Simulation summary

hybrid DFT (HSE06) run on Br2 S2 Zr1, neutral V_S center (site 2 of 2) in a sheet, 30-atom supercell finished: theoretical width of the largest electronic gap close to EF = 2.534 eV, theoretical electronic gap between occupied and empty levels = 2.534 eV
MS-B86bl run on As5 Ga4 In2 Sb1 (C2, #5), Ge_As center (site 1 of 3), 1/10 substitution (remark: doubtful: it includes the strain energy of another functional's geometry) finished: substitutional energy = 1.10 eV
DFT (r2SCAN) run on Ge1 P2 Pb1 Pt10 (I4/mmm, #139) finished: average DOS within approximately ±0.4 eV of the Fermi level = 0.386 states/eV per atom
HISS run on HfCoAl2 (Cmcm) finished: theoretical bandgap energy = 0.00 eV
MS0 run on Cd6 S1 Se5 (Cmmm, #65) (remark: doubtful: it includes the strain energy of another functional's geometry) finished: ΔEf = -0.46 eV atom⁻¹
DFT (PBEsol) run on Au1 Ba2 N2(010) (C2/c, #15), 8.5 Å slab finished: average DOS within approximately ±0.2 eV of the Fermi level = 0.600 states/eV per atom
DFT (r2SCAN) run on Co1 Mn1 Ni2(100) (I4/mmm, #139), 5.2 Å slab finished: work function φ = 4.54 eV
DFT (PBEsol) run on La2Au3ZnGa4 (P-4m2), Ge substituting for Ga (site 1 of 3), 1 in 16 finished: substitutional energy = 0.20 eV
DFT (PBEsol) run on Co2 Mn1 Sn1 (Fm-3m, #225), Li_Sn center, 1/8 substitution finished: average DOS within approximately ±0.4 eV of the Fermi level = 0.587 states/eV per atom, spin polarization around the Fermi energy = 44.56 %, total magnetization of the cell = 37.46 μ_B, largest local spin magnetic moment μ_spin = 3.133 μ_B
EAM (force field) run on Co5 Fe1 Ni6 (Immm, #71) finished: volume = 11.1 Å³/atom
vdW-DF-cx run on strontium dialuminate (SrAl4O7) (C2/c, #15), Mo_Sr center, 1/4 substitution finished: theoretical electronic gap between occupied and empty levels = 1.794 eV
DFT (r2SCAN) run on tetragonal rutile stannic oxide, As_O center, x_As = 6.25% finished: a = 4.882 angstrom, unit-cell parameter c = 3.258 angstrom, average bond length at the dopant site (3 nearest neighbors) = 2.443 angstrom, relative variation of the volume per atom = 6.981 %
DFT (r2SCAN) run on Cr1 Mn4 Ti3 (P4/mmm, #123) (remark: doubtful) finished: volume = 14.0 Å³/atom
DFT (r2SCAN) run on Ag4 Al7 Ca3 (P-1, #2), neutral V_Al center (10-fold site), 28-atom supercell, referenced to the pure elements finished: defect formation enthalpy ΔHf = 1.32 eV
DFT (PBEsol) run on Co1 Rh8(001) (I4/mmm, #139), 7.5 Å slab (remark: not the ground state) finished: work function φ = 5.19 eV
hybrid DFT (HSE06) run on I2 O4 Pb3 Te1(010) (Amm2, #38), 8.6 Å slab finished: surface energy σ = 0.41 J m⁻²